Computed values

When a-Se₀.₅₈Sb₀.₂₄As₀.₁₈ is calculated with r2SCAN+rVV10 (remark: a learned potential made the glass), the average BEC of As is 1.64 e, the average BEC of Sb is 2.94 e and the average BEC of Se is -1.73 e.

When amorphous silicon aluminum oxynitride (Al/(Si+Al) = 0.3, N/(N+O) = 0.26) is calculated with r2SCAN+rVV10 (remark: a learned potential made the glass), the average BEC of Al is 2.76 e, the average BEC of N is -2.10 e, the average BEC of O is -1.77 e and the average BEC of Si is 3.18 e.

We ran r2SCAN+rVV10 on a-Zr₀.₄₂Hf₀.₃₂Si₀.₂₆O₂ (remark: a learned potential made the glass) and found that its average BEC of Hf is 4.91 e, its average BEC of O is -2.30 e, its average BEC of Si is 3.59 e and its average BEC of Zr is 5.00 e.

We ran r2SCAN+rVV10 on a-Ti₀.₅₆Zr₀.₄₄O₂ (remark: a learned potential made the glass) and found that its average BEC of O is -2.62 e, its average BEC of Ti is 5.07 e and its average BEC of Zr is 5.49 e.

When amorphous hafnium lutetium silicon oxynitride (Lu/(Hf+Lu+Si) = 0.4, Si/(Hf+Lu+Si) = 0.05, N/(N+O) = 0.5) is calculated with r2SCAN+rVV10 (remark: a learned potential made the glass), the average BEC of Hf is 4.60 e, the average BEC of Lu is 3.67 e, the average BEC of N is -3.16 e, the average BEC of O is -2.61 e and the average BEC of Si is 3.26 e.

We ran r2SCAN+rVV10 on amorphous In17Ge15Se68 (remark: a learned potential made the glass) and found that its average BEC of Ge is 2.53 e, its average BEC of In is 2.90 e and its average BEC of Se is -1.28 e.

We ran r2SCAN+rVV10 on a-Hf₀.₆₄Si₀.₃Ti₀.₀₆O₂ (remark: a learned potential made the glass) and found that its average BEC of Hf is 4.83 e, its average BEC of O is -2.23 e, its average BEC of Si is 3.55 e and its average BEC of Ti is 4.52 e.

When amorphous Ta54Ti36Si10 oxide is calculated with r2SCAN+rVV10 (remark: a learned potential made the glass), the average BEC of O is -2.49 e, the average BEC of Si is 4.11 e, the average BEC of Ta is 6.34 e and the average BEC of Ti is 5.04 e.